DFT results

tetragonal Br5 K3 Tl2 in I4/mmm was studied in r2SCAN, where its theoretical density equals 4.200 g cm⁻³, its average nearest-neighbor distance equals 3.311 Å, its lattice constant a equals 4.696 Å, its lattice parameter c equals 33.19 Å and its ⟨d⟩ from the Tl site to its 6 NNs equals 3.325 Å.
monoclinic Al2 As4 Ra2 Sr1 in C2/m was studied in PBEsol, where its theoretical density equals 5.784 g cm⁻³, its average nearest-neighbor distance equals 2.731 Å, its lattice constant a equals 16.32 Å, its cell length b equals 4.210 Å, its lattice parameter c equals 7.960 Å and its conventional unit-cell parameter β equals 110.4 °.
Within PBEsol, trigonal ordered Zn0.5Hg0.5S0.5Se0.5 in P3m1 is found to have a theoretical density of 6.546 g cm⁻³, an average nearest-neighbor distance of 2.409 Å, a lattice constant a of 4.064 Å, a lattice parameter c of 6.685 Å and a ⟨d⟩ from the Zn site to its 4 NNs of 2.433 Å.
tetragonal Al1 Co4 Nb3 in P4/mmm was studied in r2SCAN, where its theoretical density equals 8.477 g cm⁻³, its average nearest-neighbor distance equals 2.552 Å, its lattice constant a equals 3.953 Å, its lattice parameter c equals 6.787 Å and its ⟨d⟩ from the Nb site to its 8 NNs equals 2.646 Å.
orthorhombic Ga1 Hf3 Mn1 Sb2 Zr2 in Amm2 (spins alternating (100) planes) was studied in r2SCAN, where its theoretical density equals 9.346 g cm⁻³ and its average nearest-neighbor distance equals 2.807 Å.
Within PBEsol, orthorhombic Co4 Cu3 Ru1 in Pmmm is found to have a theoretical density of 9.756 g cm⁻³, an average nearest-neighbor distance of 2.472 Å, a lattice constant a of 3.525 Å, a cell length b of 3.631 Å, a lattice parameter c of 7.013 Å and a ⟨d⟩ from the Cu site to its 12 NNs of 2.507 Å.
Nb2GaC in R-3m was studied in r2SCAN, where its theoretical density equals 7.609 g cm⁻³, its average nearest-neighbor distance equals 2.347 Å, its lattice constant a equals 3.149 Å, its lattice parameter c equals 20.39 Å and its ⟨d⟩ from the Nb site to its 3 NNs equals 2.178 Å. In the lab, Nb2GaC (P63/mmc) shows a density of 7.73 g/cm³ (theoretical density from lattice parameters).
Within r2SCAN, hexagonal Bi2 Hf6 Hg1 in P-62m is found to have a theoretical density of 13.79 g cm⁻³, an average nearest-neighbor distance of 2.906 Å, a lattice constant a of 7.763 Å, a lattice parameter c of 3.899 Å and a ⟨d⟩ from the Hg site to its 6 NNs of 2.756 Å.
MnCo3 in P63/mmc was studied in r2SCAN, where its theoretical density equals 8.335 g cm⁻³, its average nearest-neighbor distance equals 2.483 Å, its lattice constant a equals 4.980 Å, its lattice parameter c equals 4.299 Å and its ⟨d⟩ from the Mn site to its 12 NNs equals 2.539 Å.
cubic perovskite SrNbO3 (+1% biaxial strain in the (001) plane) was studied in r2SCAN, where its theoretical density equals 5.682 g cm⁻³, its average nearest-neighbor distance equals 2.191 Å, its shortest O–X distance (X in the first shell) equals 2.007 Å, its distance from O to its farthest first-shell neighbor equals 2.040 Å and its strain component in the direction normal to (001) equals -0.617 %.
Within HSE06+D3, trigonal Bi3 S9 Sb2 Sc1 in P3m1 is found to have a theoretical density of 5.349 g cm⁻³, an average nearest-neighbor distance of 2.690 Å, a lattice constant a of 3.909 Å, a lattice parameter c of 28.24 Å and an average distance from the S site to its first coordination shell of 2.774 Å.
Within r2SCAN, Ir5NiSe8 in F-43m is found to have a theoretical density of 10.10 g cm⁻³, an average nearest-neighbor distance of 2.394 Å, a lattice constant a of 10.28 Å and an average distance from the Ir site to its first coordination shell of 2.481 Å.
Within r2SCAN, cubic Ag1 La1 Zn2 in Fm-3m is found to have a theoretical density of 7.595 g cm⁻³, an average nearest-neighbor distance of 2.993 Å, a lattice constant a of 6.912 Å and a ⟨d⟩ from the La site to its 8 NNs of 2.993 Å.
hexagonal Ni3 V1 in P63/mmc was studied in r2SCAN, where its theoretical density equals 8.674 g cm⁻³, its average nearest-neighbor distance equals 2.464 Å, its lattice constant a equals 4.937 Å, its lattice parameter c equals 4.117 Å and its ⟨d⟩ from the Ni site to its 12 NNs equals 2.486 Å.
SrAgSb in P-6m2 was studied in r2SCAN, where its theoretical density equals 6.094 g cm⁻³, its average nearest-neighbor distance equals 3.000 Å, its lattice constant a equals 4.762 Å, its lattice parameter c equals 13.20 Å and its ⟨d⟩ from the Sr site to its 12 NNs equals 3.522 Å.
monoclinic Cu2 Hg1 S2 Se2 Sn1 in C2 was studied in r2SCAN, where its theoretical density equals 6.040 g cm⁻³ and its average nearest-neighbor distance equals 2.382 Å.